We ran r²SCAN on LaPd3Zn9 (C2/m) and found that its distance between nearest zinc atoms is 2.56 Å, its Pd–Zn nearest-neighbor distance is 2.59 Å and its La–Zn nearest-neighbor distance is 3.15 Å.